MgO in the rock-salt structure with Be occupying 2 of the 16 Mg sites in the cell, one quasi-random cell, (111) film at 0% biaxial strain, space group Cm
functional: r²SCAN+rVV10
remark: not checked against measurements
effective coordination number (ECN) of magnesium: 5.9
maximum displacement of magnesium atoms from their ideal sites: 0.12 angstrom
maximum displacement of oxygen atoms from their ideal sites: 0.20 angstrom

Mg-doped monoclinic ZrO2 (P21/c) with Mg on 3.12% of cation sites and charge-compensating vacancies on 1.56% of O sites, clamped to the polar phase's (111) plane at 0% biaxial strain, in its own lowest orientation, one quasi-random Zr31MgO63 cell
functional: r²SCAN+rVV10
remark: the monoclinic phase is strongly distorted
effective CN of Mg: 4.8
average length of bonds to Mg: 2.084 angstrom
effective CN of Zr: 6.2
average length of bonds to Zr: 2.131 angstrom
effective CN of O: 3.2
average length of bonds to O: 2.132 angstrom

Al0.67Sc0.33N:Mg,Hf (8.33 and 8.33 cat%, respectively), layered hexagonal structure with the layers fixed flat, stress-free, one quasi-random Al24Sc16Hf4Mg4N48 cell
functional: r²SCAN+rVV10
effective CN of Mg: 4.8
average length of bonds to Mg: 2.131 angstrom
effective CN of N: 4.5
average length of bonds to N: 2.043 angstrom

Mg-doped monoclinic Hf0.5Zr0.5O2 (P21/c) with Mg on 3.12% of cation sites and charge-compensating vacancies on 1.56% of O sites, clamped to the polar phase's (001) plane at 0% biaxial strain, in its own lowest orientation, one quasi-random Zr16Hf15MgO63 cell
functional: r²SCAN+rVV10
effective CN of Mg: 5.8
average length of bonds to Mg: 2.120 angstrom
effective CN of Hf: 6.7
average length of bonds to Hf: 2.123 angstrom
effective CN of Zr: 6.6
average length of bonds to Zr: 2.135 angstrom

vacancy-compensated Mg-doped HfO2 in the antipolar Pbca structure, 3.12% Mg on cation sites, 1.56% V_O on O sites, clamped to the polar phase's (001) plane at +3% biaxial strain, in its own lowest orientation, one quasi-random Hf31MgO63 cell
functional: r²SCAN+rVV10
effective CN of Mg: 5.7
average length of bonds to Mg: 2.161 angstrom
effective CN of Hf: 6.7
average length of bonds to Hf: 2.148 angstrom
effective CN of O: 3.4
average length of bonds to O: 2.147 angstrom

Mg-doped polar orthorhombic ZrO2 (Pca2₁) with Mg on 6.25% of cation sites and charge-compensating vacancies on 3.12% of O sites, (001) film at 0% biaxial strain, one quasi-random Zr30Mg2O62 cell
functional: r²SCAN+rVV10
remark: the polar phase is strongly distorted
effective CN of Mg: 5.4
average length of bonds to Mg: 2.084 angstrom
effective CN of Zr: 6.5
average length of bonds to Zr: 2.140 angstrom
effective CN of O: 3.4
average length of bonds to O: 2.139 angstrom